DFT results

Crystal & System & Theory & Remark & E_TS relative to the gas-phase reactant [eV] \\
\hline
the reaction Ru(PhEt)(chd)* → Ru(cyclo[CH2CHCHCHCHCH])(PhEt)* + H* on Ru(0001) precovered with 10.1 H per nm² & 1.59 nm² cell, PhEt: ethylbenzene, chd: 1,3-cyclohexadiene & optB88-vdW//rev-vdW-DF2 & the same calculation in rev-vdW-DF2 missed its lab check on clean surfaces' barriers; the search may have missed a lower arrangement of the layer; any barrier to entering the layer is left out & -0.47 \\
the reaction NH3* → NH2* + H* on Mo(110) precovered with 1.7 (Cp) per nm² & 1.75 nm² cell & r2SCAN+rVV10//rev-vdW-DF2 & the same calculation in rev-vdW-DF2 missed its lab check on clean surfaces' barriers; any barrier to entering the layer is left out & -0.23 \\
reaction Rh(cod)(Cp)* → Rh(cyclo[CCHCHCHCH])(cod)* + H* on Rh(111) precovered with 5.1 O per nm² & 1.57 nm² cell, cod: 1,5-cyclooctadiene & r2SCAN+rVV10//rev-vdW-DF2 & the same calculation in rev-vdW-DF2 missed its lab check on clean surfaces' barriers; the barrier may be too high, as the path starts above the reactants' lowest state; any barrier to entering the layer is left out; the slab's lower magnetic state isn't used & -1.27 \\
the reaction Ir(EtCp)(cod)* → Ir(cyclo[CCH2CH2CHCHCH2CH2CH])(EtCp)* + H* on Ir(111) precovered with 3.7 NH per nm² & 1.61 nm² cell, cod: 1,5-cyclooctadiene & r2SCAN+rVV10//rev-vdW-DF2 & the same calculation in rev-vdW-DF2 missed its lab check on clean surfaces' barriers; the search may have missed a lower arrangement of the layer; any barrier to entering the layer is left out & -0.87 \\
the reaction SiCl2F2* → SiCl2F* + F* on Si-terminated PtSi(011) (axes b < a < c) & - & RPBE//rev-vdW-DF2 & - & 1.21 \\
the reaction SiCl2F2* → SiClF2* + Cl* on Si-terminated C49-TiSi2(021) (axes a < c < b) & - & RPBE//rev-vdW-DF2 & the saddle is mainly another motion than the bond's breaking & 0.98 \\